First-principles data

A Pt interstitial (Pt_i) in diamond cubic silicon (charge +1, spin 1/2, about C2h symmetry, nucleus: Si with 4 Si at 2.34 to 2.36 Å, 2.34 Å from the atom with the most spin, mean of 2 alike) was studied in PBEsol on HSE06 geometries (remark: probably depends on the cell's size), where its integrated spin magnetization in the atom's Voronoi volume equals 0.007 electrons.